vacuum-separated HfO₂ (100) slab containing 6 cation layers and constructed from the monoclinic structure (space group P21/c), +3% equibiaxial strain, adsorbate-free
functional: r²SCAN+rVV10
remark: not checked against measurements; the k-mesh can miss a band edge
electron affinity (EA) based on the bulk conduction band edge, averaged over the top and bottom surfaces: 3.54 eV

freestanding Hf₀.₅Zr₀.₅O₂ membrane with (001) faces and 6 cation layers, derived from the polar oIII polymorph (Pca2_1), polar axis: c, cation order: alternating Hf/Zr planes, cell: 1×2 (53 Å²), positive face: 3 F⁻ added per cell, negative face: 3 O replaced with F per cell
functional: one-shot HSE06 on r²SCAN+rVV10 orbitals and geometries
remark: not checked against measurements; it may have no barrier to the lower form; only metastable; the k-mesh can miss a band edge
bulk-based EA of the positively polarized surface: 2.60 eV
depth of the bulk conduction band minimum below the vacuum level of the negative polar face: 2.75 eV

freestanding (112)-oriented tetragonal ZrO₂ (P42/nmc) thin film with a thickness of 8 cation layers, indexed with a = 3.6 Å, b = 3.6 Å, c = 5.2 Å, coverage of 3 NH₃ per 37 Å² on each surface
functional: r²SCAN+rVV10
remark: not checked against measurements; it may have no barrier to the lower form; some molecules are loosely bound and turn easily; sensitive to the arrangement of H; only metastable; the k-mesh can miss a band edge
electron affinity (EA) based on the bulk conduction band edge, averaged over the top and bottom surfaces: 0.93 eV